Computed values

A neutral H interstitial defect in SrPtSb in P-6m2 (24-site supercell, all Δμ = 0 relative to the elemental phases) was studied in DFT (LDA) (remark: doubtful: it includes the strain energy of another functional's geometry), where its formation energy E_f equals -0.40 eV.

Ga4Al4AsPSb6 in Cm was studied in PET-OMAD-S (machine-learned potential), where its Hill-averaged shear modulus GH equals 28.30 GPa, its modulus of elasticity (Hill average) equals 72.12 GPa, its frequency of the highest optical mode at Γ in the computed cell equals 339.6 cm⁻¹, its ΔE_mix vs. P3m1 Ga2Al2AsSb3 and P3m1 Ga2Al2PSb3 equals -0.564 meV per atom, its isotropic Poisson ratio (VRH) equals 0.274 and its empirical Vickers hardness estimate equals 4.273 GPa.

Within r2SCAN+D3(BJ), a Te atom occupying a Sb lattice site (site 3 of 3) in In2Ga2AsSb3 in Pm (1/12 substitution) (remark: doubtful: it includes the strain energy of another functional's geometry) is found to have a substitutional energy of 0.09 eV.

A Te atom occupying a Bi lattice site in Bi2Se3O10 in C2/c (1/4 substitution) was studied in DFT (r2SCAN), where its total spin magnetic moment of the cell equals 1 μB and its maximum spin magnetic moment on a single atom equals 0.203 μB.

Within DFT-PBEsol, AgIr2Cu21 in P2/m is found to have a mass per unit volume of 10.67 g/cc, an average nearest-neighbour interatomic distance of 2.508 angstrom, a cell parameter a of 4.389 angstrom, a unit-cell edge length b of 10.30 angstrom, a length of lattice vector c of 6.297 angstrom and a β angle of the conventional unit cell of 92.40 deg.

Within DFT (r2SCAN), the (110) surface plane of TiVO4 in C2221 (t_film = 9.2 Å) (remark: doubtful: the cells may differ in a second way, such as a distortion that only some of them made, so their differences needn't come from the stated change) is found to have an ionisation energy of 5.25 eV.

Co3NiAu2Cu2N2 in Fmmm was studied in DFT (r2SCAN), where its mean separation ⟨d⟩ between cobalt and its 2 closest neighbors equals 1.887 angstrom.

The (11-20) surface plane of CoNi2InSb in P-6m2 (t_film = 6.2 Å) was studied in DFT (r2SCAN), where its work function equals 4.50 eV.

A Re atom occupying a Ge lattice site in Ge2As2Te5 in P-3m1 (25% Re-doped) was studied in r2SCAN0 (remark: doubtful: the moment doesn't fit the electron count, so bands are partly filled on this k-mesh), where its calculated ε(lowest unoccupied) − ε(highest occupied) equals 0.000 eV, its total spin magnetic moment of the cell equals 1.889 μB and its maximum spin magnetic moment on a single atom equals 2.008 μB.

Within OFR2, Ge substituting for As in Cu3AsSSe3 in Cm (1 in 4) (remark: doubtful: it includes the strain energy of another functional's geometry) is found to have a substitutional energy of -1.02 eV.

Within PET-MAD-S 1.6 (machine-learned potential), the (110) surface plane of Ir3Pt in P4/mmm (t_film = 3.8 Å) is found to have a surface energy per unit area of 2.74 J/m2.

Within hybrid DFT (HSE06), the (010) surface plane of ScZr5Rh6 in Cmmm (t_film = 6.9 Å) is found to have a work function of 4.05 eV.

Na2Li2MgZnTe4 in Cm was studied in DFT (r2SCAN), where its electron effective mass m* equals 0.20 m0.

A neutral O interstitial defect in Ba2HgPSb in P-1 (30-site supercell, all Δμ = 0 relative to the elemental phases) was studied in r2SCAN+D4, where its formation energy E_f equals -2.75 eV.

Within r2SCAN+rVV10, Nb substituting for Sn in Ti3Sn in Pm-3m (1 in 8) is found to have a DOS near EF (about ±0.4 eV) of 1.234 states/eV per atom.

Ag5InSn in P4/mmm was studied in DFT (LDA), where its DOS near EF (about ±0.4 eV) equals 0.368 states/eV per atom.